Simulation summary

Within HSE06 on r2SCAN+rVV10 geometries, rock salt AlN with Sc on 16.7% of the cation sites (stress-free, one quasi-random Al40Sc8N48 cell) (remark: not checked against measurements) is found to have a valence band edge relative to the wurtzite VBM, with levels aligned at the anions of 1.07 eV and a conduction band minimum relative to that of the wurtzite phase, anion-aligned of -0.64 eV.
GaN:B (12.5 cat%), layered hexagonal structure with the layers fixed flat (stress-free, one quasi-random Ga42B6N48 cell) was studied in HSE06 on r2SCAN+rVV10 geometries (remark: not checked against measurements), where its valence band edge relative to the wurtzite VBM, with levels aligned at the anions equals 0.07 eV and its conduction band minimum relative to that of the wurtzite phase, anion-aligned equals -0.28 eV.
Within HSE06 on r2SCAN+rVV10 geometries, rock-salt AlN co-doped with 8.33 at.% Zn and 8.33 at.% Si (cation basis) (stress-free, one quasi-random Al40Zn4Si4N48 cell) (remark: not checked against measurements) is found to have a valence band edge relative to the wurtzite VBM, with levels aligned at the anions of 0.35 eV and a conduction band minimum relative to that of the wurtzite phase, anion-aligned of 0.55 eV.
Within HSE06 on r2SCAN+rVV10 geometries, zinc blende GaN with Yb on 33.3% of the cation sites (stress-free, one quasi-random Ga32Yb16N48 cell) (remark: not checked against measurements; 4f levels left out) is found to have a valence band edge relative to the wurtzite VBM, with levels aligned at the anions of -0.08 eV and a conduction band minimum relative to that of the wurtzite phase, anion-aligned of -0.11 eV.
Within HSE06 on r2SCAN+rVV10 geometries, rs-Ga0.75Sc0.25N with 16.7 cation% Al (stress-free, one quasi-random Ga28Sc12Al8N48 cell) (remark: not checked against measurements) is found to have a valence band edge relative to the wurtzite VBM, with levels aligned at the anions of 0.62 eV and a conduction band minimum relative to that of the wurtzite phase, anion-aligned of -0.27 eV.
Within HSE06 on r2SCAN+rVV10 geometries, zinc blende GaN with Zn on 12.5% of the cation sites and Mo on 4.17% of the cation sites (stress-free, one quasi-random Ga40Zn6Mo2N48 cell) (remark: not checked against measurements) is found to have a valence band edge relative to the wurtzite VBM, with levels aligned at the anions of 0.02 eV and a conduction band minimum relative to that of the wurtzite phase, anion-aligned of -0.11 eV.
Within HSE06 on r2SCAN+rVV10 geometries, Al0.67Sc0.33N:B (12.5 cat%), layered hexagonal structure with the layers fixed flat (stress-free, one quasi-random Al26Sc16B6N48 cell) (remark: not checked against measurements) is found to have a valence band edge relative to the wurtzite VBM, with levels aligned at the anions of 0.71 eV and a conduction band minimum relative to that of the wurtzite phase, anion-aligned of 0.07 eV.
Within HSE06 on r2SCAN+rVV10 geometries, Zr-doped zinc-blende Al0.75Sc0.25N (18.8% of cation sites) with 6.25% compensating cation vacancies (stress-free, one quasi-random Al24Sc12Zr9N48 cell) (remark: not checked against measurements) is found to have a valence band edge relative to the wurtzite VBM, with levels aligned at the anions of 0.12 eV and a conduction band minimum relative to that of the wurtzite phase, anion-aligned of -0.30 eV.